Computed values

Q: What does r²SCAN give for rhombohedral NaO2Tl (R-3m, rhombohedral) (at 300 K)?
A: The cubic anharmonic force as a percentage of the harmonic force at classical thermal displacements is 23, the percentage contribution of four-phonon processes to the scattering of heat-carrying phonons is 10 and the percentage contribution of tunneling to thermal conductivity is 4.

Task: estimate the r²SCAN result for monoclinic ClNd3O8Si2 (C2/c, monoclinic) (at 300 K).
Answer: cubic anharmonic force as a percentage of the harmonic force at classical thermal displacements 14, percentage contribution of four-phonon processes to the scattering of heat-carrying phonons 13 and percentage contribution of tunneling to thermal conductivity 23